First-principles data

- orthorhombic Ru2PdAl3 (Cmmm): r²SCAN average atomic basin volume of ruthenium from Bader analysis 22.5 Å³, average atomic basin volume of palladium from Bader analysis 19.9 Å³, average atomic basin volume of aluminum from Bader analysis 5.2 Å³
- orthorhombic Rb2LiCaBr5 (Cmc21): HSE06 calculated direct gap Eg^dir 5.59 eV, calculated E_gap with SO coupling 5.46 eV, calculated direct gap Eg,dir with spin-orbit coupling included 5.46 eV
- GeNb4Se8 (P63/mmc): r²SCAN real part ε1 of the complex permittivity for 633 nm light 14, optical dielectric constant (imaginary part, 633 nm) 7.1
- tetragonal Ba4TaAs4 (P42/nmc): r2SCAN+rVV10 mean atomic volume 34.2 Å3/atom
- monoclinic RbPaOCl4 (C2/m): r2SCAN+rVV10 per-atom electron population of the occupied Rb(4p) states 6.0, VBM-referenced center of mass of the occupied Rb 4p partial DOS -8.40 eV, per-atom electron population of the occupied Pa(6d) states 1.7, VBM-referenced center of mass of the occupied Pa 6d partial DOS -2.41 eV, per-atom electron population of the occupied Pa(5f) states 1.5, VBM-referenced center of mass of the occupied Pa 5f partial DOS -1.40 eV
- orthorhombic MgZr2In3 (Cmmm): r²SCAN bulk modulus 87 GPa
- monoclinic Pt2SnSe6 (C2/m): r2SCAN with spin–orbit coupling spin splitting of the valence band 0.00 meV, spin-splitting parameter α of the valence band 0.00 eV Å, SOC-induced conduction-band spin splitting 0.00 meV, conduction band spin splitting parameter αc 0.00 eV Å
- RbCaCrCl6 (P-31c): r2SCAN+U+rVV10 magnetic moment 0.33 μB per atom
- Mg2InTaO6 (R3): r²SCAN mean Bader charge on magnesium atoms 1.76 e, mean Bader charge on indium atoms 1.98 e, mean Bader charge on tantalum atoms 3.02 e, mean Bader charge on oxygen atoms -1.42 e
- orthorhombic BaY4S6 (Cmcm): r²SCAN average atomic basin volume of barium from Bader analysis 25.5 Å³, average atomic basin volume of yttrium from Bader analysis 15.1 Å³, average atomic basin volume of sulfur from Bader analysis 29.8 Å³
- orthorhombic InB3O6 (Ibam): r²SCAN minimum B–O interatomic distance 1.34 Å, minimum In–O interatomic distance 2.31 Å
- cubic Lu5Mg24 (I-43m): r²SCAN per-atom electron population of the occupied Lu(5d) states 2.8, occupied Lu 5d band center relative to the Fermi level -1.38 eV, per-atom electron population of the occupied Lu(4f) states 14, occupied Lu 4f band center relative to the Fermi level -5.50 eV
- tetragonal Co2FeSi (P4/mmm): r²SCAN bulk resistivity times mean free path along the axis where the product is largest 12.6 ×10⁻¹⁶ Ω m², transport spin polarisation 81 %
- orthorhombic NaSrAlF6 (Pna21): r²SCAN average atomic basin volume of sodium from Bader analysis 7.8 Å³, average atomic basin volume of strontium from Bader analysis 16.6 Å³, average atomic basin volume of aluminum from Bader analysis 3.0 Å³, average atomic basin volume of fluorine from Bader analysis 14.2 Å³
- orthorhombic Sc2Co3Si4 (Cmce): r²SCAN C_abs/V of a small sphere in water (400–700 nm) 15 μm²/μm³, C_abs/V of a small sphere in water (700–1350 nm) 5.6 μm²/μm³
- orthorhombic CaAuCd (Pnma): r²SCAN calculated E_gap with SO coupling 0.00 eV